DFT results

The reaction F* + H* → HF(g) (recombinative desorption) at the two atoms of one dimer (Si-F and Si-H) on otherwise chlorine-covered, 2×1-reconstructed (001) surface of silicon (2.36 nm² surface cell) was studied in transition-state theory on HSE06-D3(BJ)//r2SCAN+rVV10 with a ωB97M-V cluster correction (remark: r2SCAN+rVV10 missed its lab check on barriers; the products lie above the transition state; the saddle may be that of another motion), where its log₁₀(k/s⁻¹) for barrier crossing at 400 °C equals -7.1, its log₁₀(k/s⁻¹) for barrier crossing at 600 °C equals -2.2, its log₁₀(k/s⁻¹) for barrier crossing at 800 °C equals 0.9 and its log₁₀(k/s⁻¹) for barrier crossing at 1000 °C equals 3.1. The reaction O-WF3(OH)2* + H2O → O-WF2(OH)3* + HF (co-reactant's ligand exchange; following O-H* + WF6 → O-WF5* + HF and then O-WF5* + H2O → O-WF4(OH)* + HF and then O-WF4(OH)* + H2O → O-WF3(OH)2* + HF; the grafted W is bonded to one O of the surface) on α-cristobalite SiO2(101) with 4.9 single silanols per nm² (1.63 nm² cell) was studied in transition-state theory on RPBE//r2SCAN+rVV10 (remark: r2SCAN+rVV10 missed its lab check on barriers; a higher saddle may lie on the way), where its log10 of the rate constant (s⁻¹) for reaction from the adsorbed state at 300 °C equals 2.2 and its log10 of the rate constant (s⁻¹) for reaction from the adsorbed state at 400 °C equals 3.7. Within transition-state theory on RPBE//r2SCAN+rVV10, the etch step (*N)2(*NH)SiBr + HF(g) → (*N)2(*NH)SiF + HBr(g) (HF replacing Br) on β-Si3N4(0001) with surface group densities of 6.0 nm⁻² for NH2 and 6.0 nm⁻² for NH (1.50 nm² supercell) (remark: r2SCAN+rVV10 missed its lab check on barriers) is found to have a log10 of the rate constant in s⁻¹ for reaction from the adsorbed state at 25 °C of -9.4, a log10 of the rate constant in s⁻¹ for reaction from the adsorbed state at 250 °C of 0.5 and a log10 of the rate constant in s⁻¹ for reaction from the adsorbed state at 600 °C of 5.7. Within transition-state theory on RPBE//r2SCAN+rVV10, the reaction F* + H* → HF(g) (recombinative desorption) at neighbouring atoms of two dimers in one row (Ge-F and Ge-H) on Ge(001)-(2×1), bare except at the reaction site (surface cell area 2.56 nm²) (remark: r2SCAN+rVV10 missed its lab check on barriers) is found to have a log10 of the rate constant in s⁻¹ at 300 °C of 0.6, a log10 of the rate constant in s⁻¹ at 400 °C of 2.5 and a log10 of the rate constant in s⁻¹ at 500 °C of 3.8. The ligand transfer O* + MoF6 → O-MoF5* + F*, which hands F to a top Al atom (originally bonded to 3 O) on clean surface of amorphous Al2O3 (surface unit cell of 1.11 nm²) was studied in transition-state theory on HSE06-D3(BJ)//r2SCAN+rVV10 (remark: not checked against measurements; a higher saddle may lie on the way; a ligand has nearly transferred in the adsorbed state; one patch of a glass that a learned potential made), where its log10 of the rate constant (s⁻¹) from the adsorbed state at 150 °C equals 11.8 and its log10 of the rate constant (s⁻¹) from the adsorbed state at 250 °C equals 12.1. The reaction SiH2Cl* → SiH2* + Cl* (further dissociation; following SiH2Cl2 → SiH2Cl* + Cl*; the grafted Si is bonded to three Ta of the surface) on clean Ta(110) (surface cell area 1.23 nm²) was studied in transition-state theory on rev-vdW-DF2//r2SCAN+rVV10 (remark: not checked against measurements; its electronic state is in doubt), where its log10 of the rate constant in s⁻¹ at 100 °C equals 7.9, its log10 of the rate constant in s⁻¹ at 200 °C equals 9.0, its log10 of the rate constant in s⁻¹ at 300 °C equals 9.7 and its log10 of the rate constant in s⁻¹ at 400 °C equals 10.2. The reaction O-H* + O-La(OH)2* → (O)2La(OH)* + H2O (condensation; following O-H* + LaCp3 → O-La(C5H5)2* + CpH and then O-La(C5H5)2* + H2O → O-La(C5H5)(OH)* + CpH and then O-La(C5H5)(OH)* + H2O → O-La(OH)2* + CpH; the grafted La is bonded to one O and two OH of the surface) on hydroxylated hexagonal La2O3(0001), with 10.0 OH per nm² (1.20 nm² cell) was studied in transition-state theory on HSE06-D3(BJ)//r2SCAN+rVV10 (remark: not checked against measurements; the products lie above the transition state), where its log10 of the rate constant in s⁻¹ at 100 °C equals 2.9, its log10 of the rate constant in s⁻¹ at 200 °C equals 4.7, its log10 of the rate constant in s⁻¹ at 300 °C equals 5.8 and its log10 of the rate constant in s⁻¹ at 400 °C equals 6.6. The reaction AlCl3(g) + H* → AlCl2* + HCl(g) (exchange with a surface group; the molecule's Cl atom bonds to the surface group's H atom, and the rest of the molecule stays on the surface) at a surface N adatom on InN(0001) 2×2 (N adatoms, H-covered) (surface cell area 1.30 nm²) was studied in transition-state theory on RPBE//r2SCAN+rVV10 (remark: not checked against measurements; a lower path may exist; the saddle may be that of another motion), where its log10 of the rate constant in s⁻¹ from the adsorbed state at 400 °C equals -6.0, its log10 of the rate constant in s⁻¹ from the adsorbed state at 550 °C equals -2.3 and its log10 of the rate constant in s⁻¹ from the adsorbed state at 700 °C equals 0.2.